DFT results

r²SCAN+rVV10 gives the reaction O-H* + RuCpEt(CO)2 → O-Ru(C5H5)(CO)2* + C2H6 (RuCpEt(CO)2 = dicarbonyl(cyclopentadienyl)(ethyl)ruthenium) at a full inhibitor layer of acetic acid (bound by AcOH + OH* → C2H3O2* + H2O; 0.7 per nm²) on methyl-terminated amorphous SiO2 with residual OH (2.8 Si-CH3 and 1.4 OH per nm²), a model of SiOCH (1.45 nm² periodic slab model) (remark: one patch of a glass that a learned potential made; the slab may have a lower form) a reacting H-C distance at the transition state of 1.23 Å, a reacting Ru-O distance at the transition state of 2.96 Å, a reacting O-H distance at the transition state of 1.56 Å and a reacting Ru-C distance at the transition state of 2.51 Å.

r²SCAN+rVV10 predicts that the reaction O-H* + Mo(MeCp)(CO)2(NO) → O-Mo(CO)2(NO)* + MeCpH (Mo(MeCp)(CO)2(NO) = dicarbonyl(methylcyclopentadienyl)(nitrosyl)molybdenum) at a full inhibitor layer of acetic acid (bound by AcOH + OH* → C2H3O2* + H2O; 5.4 per nm²), less one molecule per cell, on amorphous Al2O3 with 7.2 OH/nm² (1.11 nm² periodic slab model) (remark: an unconfirmed saddle; one patch of a glass that a learned potential made; the reference layer relaxed to a lower form; the slab has a lower form) has a reacting H-C distance at the transition state of 1.38 Å, a reacting Mo-O distance at the transition state of 2.15 Å, a reacting O-H distance at the transition state of 1.27 Å, a reacting Mo-C distance at the transition state (shortest of 5) of 2.54 Å and a reacting Mo-C distance at the transition state (longest of 5) of 3.85 Å.

r²SCAN+rVV10 predicts that the reaction N-H* + Ru(tmm)(CO)3 → N-Ru(CO)3(tmm·H)* (Ru(tmm)(CO)3 = tricarbonyl(trimethylenemethane)ruthenium) at a full inhibitor layer of acetic acid (bound by AcOH + NH2* → C2H3O2* + NH3; 4.3 per nm²) on a-Si3N4 with an areal density of 4.3 per nm² for NH2 and 4.3 per nm² for NH (1.16 nm² periodic slab model) (remark: one patch of a glass that a learned potential made; other bonds change too; the slab has a lower form) has a reacting H-C distance at the transition state of 1.47 Å, a reacting Ru-N distance at the transition state of 2.93 Å, a reacting N-H distance at the transition state of 1.38 Å and a reacting Ru-C distance at the transition state of 2.24 Å.

r²SCAN+rVV10 gives the reaction O-H* + Hf(MeCp)2Me(OMe) → O-Hf(MeCp)2(OMe)* + CH4 (Hf(MeCp)2Me(OMe) = methoxo(methyl)bis(methylcyclopentadienyl)hafnium) at a full inhibitor layer of acetic acid (bound by AcOH + OH* → C2H3O2* + H2O; 6.7 per nm²), less one molecule per cell, on amorphous HfO2 with 6.7 OH per nm² (1.19 nm² cell) (remark: a spectator ligand has slipped on or left its metal; a surface atom is drawn up, over an unknown barrier; an unconfirmed saddle; one patch of a glass that a learned potential made) a reacting H-C distance at the transition state of 1.56 Å, a reacting Hf-O distance at the transition state of 2.14 Å, a reacting O-H distance at the transition state of 1.09 Å and a reacting Hf-C distance at the transition state of 2.56 Å.